Calculated properties

O vacancy with added NH near the interface of amorphous HfO2 on amorphous InGaZn4O7, 0.2 Å into the amorphous HfO2 from interface 1 by HSE06 hybrid DFT (remark: one site in one model; shallow levels aren't counted; the passivant doesn't stay bonded at the defect; includes a wider rearrangement of the stack) -> preferred charge state for a Fermi level at the valence band top of amorphous InGaZn4O7 4 e, stable defect charge for the Fermi level at the bottom of the conduction band of amorphous InGaZn4O7 0.00 e